formula; symmetry; case; functional; remark; result
UAl2; Fd-3m; +1.6% uniaxial strain along [001]; PET-OMat-S (machine-learned potential); without LO-TO splitting; top optical phonon 416 cm-1
YbCl2; P-3m1; -; HSE06+BSE; -; "binding energy of the lowest direct exciton 0.882 eV; energy of the lowest bright exciton 6.035 eV; refractive index at 589 nm with excitons 1.819"
Mn5In; Cmmm; +2% strain applied along the [010] axis; MACE-MPA-0 (machine-learned potential); -; volume 13 Å³/atom
OsRuRh8; P2/m; -3% (100) biaxial strain, out-of-plane dimension fixed; PBEsol; doubtful: the average over energy may be far from the value at the Fermi level itself, and can even change the other way; density of states within about 0.2 eV of the Fermi level 1.043 states/eV per atom
Sr4PbS5; I4/m; -; PBEsol; doubtful; mean electron mass 0.45 m_e
GeFBr; C2/m; -; rev-vdW-DF2; doubtful; mean electron mass 0.60 m_e
AgNi2AlTe4; I-42m; -; HSE06; -; calculated band gap 0.0 eV
CoPt2NiAl4; Cmmm; -; PBEsol; -; energy of formation -0.8 eV/atom
CsNa2TaSe4; I-42m; -; PBEsol; -; volume 32 Å³/atom
Mn2CoMg; F-43m; at the lattice parameters of Mn2CoAl; WC; doubtful; "density of states within about 0.2 eV of the Fermi level 1.117 states/eV per atom; mean Fermi velocity 1.499 10⁵ m/s; spin polarisation near the Fermi level 85.14 %; largest spin moment on one atom 2.251 μB"
Cu2PbAs2; I-42d; -; r2SCAN; -; volume 22 Å³/atom
InGa6As6Sb; R3m; P = 6 GPa; optB88-vdW; -; calculated band gap 0.0 eV